Calculated properties

## non-crystalline Si3N4 with 4.3 surface NH2 and 4.3 surface NH per square nanometer, reaction N-H* + SiHCl3 → N-SiHCl2* + HCl, 1.16 nm² surface unit cell
optB88-vdW//r2SCAN+rVV10 results
remark: r2SCAN+rVV10 missed its lab check on barriers; includes a surface proton's move; its edge-sharing tetrahedra may be unusually reactive; one patch of a glass that a learned potential made; the slab has a lower form
activation energy from the adsorbed state: 0.56 eV

## an isolated pair of neutral He and As atoms, lowest electronic state found, spin-unrestricted
scalar-relativistic r2SCAN results
number of excess majority-spin electrons at a distance of 1.3 Å: 1
number of excess majority-spin electrons at a distance of 1.4 Å: 1
number of excess majority-spin electrons at a distance of 1.5 Å: 1
number of excess majority-spin electrons at a distance of 1.6 Å: 1
number of excess majority-spin electrons at a distance of 1.8 Å: 3
number of excess majority-spin electrons at a distance of 2 Å: 3

## amorphous Al2O3 with 7.2 OH per nm², Mo(CO)6 adsorbed on a full inhibitor layer of methanethiol (bound by MeSH + OH* → CH3S* + H2O; 4.5 per nm²), less one molecule per cell,, 1.11 nm² cell, gas at 10 Pa
transition-state theory on optB88-vdW//r2SCAN+rVV10 results
remark: not checked against measurements; one patch of a glass that a learned potential made; the slab has a lower form; with estimated vibrations
base-10 logarithm of the equilibrium fractional coverage of the intact adsorbate at 250 °C, without reactions: -5.3

## gas-phase dissociative ionization e⁻ + TaCl5(NCMe) → TaCl5⁺ + MeCN + 2 e⁻, NCMe: acetonitrile
ωB97M-V//ωB97X-D3(BJ) results
remark: not checked against measurements
0 K thermochemical limit for the reaction: 11.15 eV